Computed values

Crystal  Space group  System  Theory  Remark  Result
Ni3Sn4 (100)/AgGaS2 (110) interface  -  -  r2SCAN+rVV10 with HSE06 band edges  this method failed a lab check: a barrier's change between two metals on one substrate  Ec − EF at the interface 1.08 eV; EF − Ev at the interface 1.19 eV
Bi (0001)/BiOCl (001) interface  -  -  r2SCAN+rVV10 with HSE06 band edges  this method failed a lab check: a barrier's change between two metals on one substrate  Ec − EF at the interface -0.135 eV; EF − Ev at the interface 3.50 eV
I41md NbP(103) on I41md TaAs(103)  -  -  r2SCAN+rVV10  -  work of separation (WoS) 2.55 J m⁻²; shortest interatomic distance across the interface 2.65 Å; contact potential difference Φ(NbP) − Φ(TaAs) 0.125 eV
Pnma TiB(001) on P4/mmm FeNi(101)  -  -  r2SCAN+rVV10  -  work of separation (WoS) 4.25 J m⁻²; shortest interatomic distance across the interface 2.04 Å; contact potential difference Φ(TiB) − Φ(FeNi) -1.44 eV
hexagonal C (0001) on a RbCaF3 (100) substrate  -  -  r2SCAN+rVV10  -  shortest interatomic distance across the interface 3.10 Å; interface dipole -0.0948 eV
rock salt HfN  Fm-3m, #225  partner: GaN(10-10), face: (1 1 1)  r2SCAN with HSE06's edges  -  Schottky barrier height for electrons φBn at the GaN(10−10) contact, calculated with r2SCAN and HSE06 band-edge positions 1.23 eV; Schottky barrier height for holes φBp at the GaN(10−10) contact, calculated with r2SCAN and HSE06 band-edge positions 1.97 eV
CdTe (110) with a Zn overlayer  -  -  r2SCAN with HSE06 band edges  this method failed a lab check: a barrier's change between two contacts on one III–V crystal; this method failed a lab check: a barrier's change between two nitrides or other such compounds on Si or Ge  Ec − EF at the interface 0.357 eV; EF − Ev at the interface 0.886 eV
ZnTe (110) with a Ni2Si overlayer  -  -  r2SCAN with HSE06 band edges  this method failed a lab check: a barrier's change between two contacts on one III–V crystal; this method failed a lab check: a barrier's change between two nitrides or other such compounds on Si or Ge  Ec − EF at the interface 1.05 eV; EF − Ev at the interface 0.906 eV
film of Pt (111) on Sr-terminated orthorhombic perovskite-type SrZrO3 (101)  -  -  r2SCAN+rVV10 with HSE06 band edges  -  Ec − EF at the interface 2.51 eV
Nd (0001) on a HfS2 (0001) substrate  -  -  r2SCAN+rVV10  this method failed a lab check: work of separation  work of separation (WoS) 2.41 J m⁻²
TlInS2  R-3m, #166  -  derived from HSE06 and from an estimate of the branch point (r2SCAN)  -  shifted BPE referenced to the top of the valence band 0.492 eV
VTc (111) on a rhombohedral MoS2 (0001) substrate  -  -  r2SCAN+rVV10  this method failed a lab check: work of separation  work of separation (WoS) 1.73 J m⁻²
In0.4375Al0.5625As0.25P0.75/In0.0625Ga0.9375As0.875P0.125 on GaAs(110)  -  -  HSE06 + spin-orbit coupling  -  band offset CBM(In0.0625Ga0.9375As0.875P0.125) − CBM(In0.4375Al0.5625As0.25P0.75) -0.116 eV; band offset VBM(In0.4375Al0.5625As0.25P0.75) − VBM(In0.0625Ga0.9375As0.875P0.125) -0.557 eV; theoretical band gap Eg of In0.4375Al0.5625As0.25P0.75 2.00 eV; theoretical band gap Eg of In0.0625Ga0.9375As0.875P0.125 1.32 eV
P4/nmm SrTiN2(001) on F-43m ZnSe(110)  -  -  r2SCAN+rVV10 with HSE06 band edges  -  band offset VBM(SrTiN2) − VBM(ZnSe) 0.444 eV; band offset CBM(SrTiN2) − CBM(ZnSe) 0.0192 eV
vertical LaOI/GeI2 heterostructure of monolayers  -  -  r2SCAN+rVV10  -  adhesion energy 9.69 meV/Å^2; interlayer distance 3.82 Å; interface dipole -0.0152 eV
junction between AlAsP (P fraction 0.8125) and AlGaAs (Al fraction 0.5625), strained to AlAs0.8125P0.1875 (001)  -  -  HSE06 + spin-orbit coupling  -  band offset CBM(Al0.5625Ga0.4375As) − CBM(AlAs0.1875P0.8125) 0.589 eV; band offset VBM(AlAs0.1875P0.8125) − VBM(Al0.5625Ga0.4375As) -0.571 eV; theoretical band gap Eg of AlAs0.1875P0.8125 1.90 eV; theoretical band gap Eg of Al0.5625Ga0.4375As 1.92 eV